First-principles data

Ti3TaMn4 (No. 69); HISS (remark: doubtful: it includes the strain energy of another functional's geometry); energy relative to the Pmmm order -6.028 meV/atom